Ir [Fm-3m], Ti-O pair (Ti on Ir's site and O off-centre on a vacant Ir site), 108-site supercell, 4.56 Å apart, on lattice sites 3.85 Å apart, sharing no host neighbours, O beside 3 Ir | r2SCAN meta-GGA | shortest O-Ir interatomic distance: 2.01 angstrom | O off-site displacement: 1.11 angstrom